- hydroxylated (-111) surface of monoclinic HfO2 with 2.3 terminal and 2.3 bridging OH groups per nm², N atom (bonded to H and 2 C) of intact adsorbed imidazole, 0.76 nm⁻² coverage: r2SCAN on r2SCAN+rVV10 geometries Bader charge of N (ground state) -1.33 e, Bader charge of N (with the core hole, counting its charge) -1.25 e, adsorbate's gain of Bader electrons with the core hole (which overstates the charge transfer) 0.14
- Ru [P63/mmc], cleavage through a sheet of interstitial N in the (0001) plane, 3.95 N per nm² or 1 per 4 primitive cells of the plane, neutral cell, cut between atomic planes 2.13 Å apart, with N on the relaxed surface after cleaving: DFT (r2SCAN) Bader charge of N -0.90 e, shortest N-Ru distance 1.924 Å, height of N above the outermost host atom 1.02 Å
- a-Si3N4 surface at coverages of 4.3 nm⁻² for NH2 and 4.3 nm⁻² for NH, surface N atom (bonded to 4 Si; 4.0 Å below the adsorbate-free surface's top heavy atom) beside reacted NF3 (split into N2 (with N from the slab, with no bond to the surface), 2 × F (on Si) and HF (with H from the slab, with no bond to the surface)), 0.86 nm⁻² coverage: r2SCAN on r2SCAN+rVV10 geometries (remark: one small patch, and a learned potential made the glass; the surface is metastable, as it has a lower form; other products may be lower) Bader charge of N (ground state) -2.36 e, Bader charge of N (with the core hole, counting its charge) -1.78 e
- hexagonal GaN, N_i, net charge -1 e: DFT (r2SCAN) Bader charge of N (one atom 0.0 Å from the defect's centre) -1.14 e, Bader charge of N (one atom 1.4 Å from the defect's centre) -1.12 e, Bader charge of Ga (mean over 2 atoms 1.8 Å from the defect's centre) 1.62 e, Bader charge of Ga (one atom 2.3 Å from the defect's centre) 1.66 e, Bader charge of Ga (one atom 2.6 Å from the defect's centre) 1.62 e, Bader charge of N (mean over 2 atoms 2.7 Å from the defect's centre) -1.62 e
- wurtzite AlN, nearest-neighbor Mg_Al–O_N pair, charge 0, atom: N with 3 Al at 1.84 to 1.85 Å and 1 Mg at 2.00 Å, 2.0 Å from the defect: DFT (r2SCAN) Bader charge of N (ground state) -2.37 e, change in the Bader charge of N (from the perfect crystal) 0.03 e
- diamond-cubic Ge [Fd-3m], nearest-neighbor B_Ge–N_Ge pair, at the measured lattice, charge 0, atom: N with 3 Ge at 1.96 Å, part of the defect: DFT (r2SCAN) Bader charge of N (ground state) -1.37 e
- a-SiO2 (4.1 OH/nm²), N atom (in a molecule with no bond to the surface; bonded to 2 H and C; accepting an H bond from O, donating an H bond to O) of intact adsorbed BuNH2, 0.69 nm⁻² coverage: r2SCAN on r2SCAN+rVV10 geometries (remark: one small patch, and a learned potential made the glass; the surface is metastable, as it has a lower form) Bader charge of N (ground state) -1.22 e, Bader charge of N (with the core hole, counting its charge) -1.25 e, adsorbate's gain of Bader electrons with the core hole (which overstates the charge transfer) 0.17
- bare Si(100), with buckled dimers (p(2×2)), N atom (bonded to 3 H, and to Si of the surface) of intact adsorbed NH3, coverage 0.85 per nm²: r2SCAN on r2SCAN+rVV10 geometries Bader charge of N (ground state) -1.39 e, Bader charge of N (with the core hole, counting its charge) -1.36 e, adsorbate's gain of Bader electrons with the core hole (which overstates the charge transfer) 0.29
- bare Mo(110), N atom (bonded to 2 C, and to 2 Mo of the surface) of intact adsorbed imidazole, coverage 0.89 per nm²: r2SCAN on r2SCAN+rVV10 geometries Bader charge of N (ground state) -1.23 e, Bader charge of N (with the core hole, counting its charge) -1.19 e, adsorbate's gain of Bader electrons with the core hole (which overstates the charge transfer) 0.80
- clean (110)-oriented RuAl surface, N atom (bonded to 2 C and Zr; N-C 1.43 Å, N-Zr 2.08 Å) of intact adsorbed Zr(NMe2)4, 1.00 nm⁻² coverage: r2SCAN on r2SCAN+rVV10 geometries Bader charge of N (ground state) -1.33 e, Bader charge of N (with the core hole, counting its charge) -1.24 e, adsorbate's gain of Bader electrons with the core hole (which overstates the charge transfer) 0.61
- clean (-111)-oriented monoclinic ZrO2 surface, N atom (bonded to 2 C and Hf, and to Zr of the surface; one of 2 alike) of intact adsorbed Hf(NMe2)4, 0.75 nm⁻² coverage: r2SCAN on r2SCAN+rVV10 geometries Bader charge of N (ground state) -1.32 e, Bader charge of N (with the core hole, counting its charge) -1.22 e, adsorbate's gain of Bader electrons with the core hole (which overstates the charge transfer) 0.22, range of the initial-state N 1s shifts over the like atoms (highest less lowest) 0.30 eV
- clean (010) face of orthorhombic NiSi (Pnma, shortest axis b), N atom (bonded to N, and to Si and Ni of the surface) of intact adsorbed N2O, 0.89 nm⁻² coverage: r2SCAN on r2SCAN+rVV10 geometries (remark: the thin slab distorts; the surface is metastable, as it has a lower form; at best metastable, as a reacted form is lower; a bond of the surface opens) Bader charge of N (ground state) -0.93 e, Bader charge of N (with the core hole, counting its charge) -1.01 e, adsorbate's gain of Bader electrons with the core hole (which overstates the charge transfer) 0.90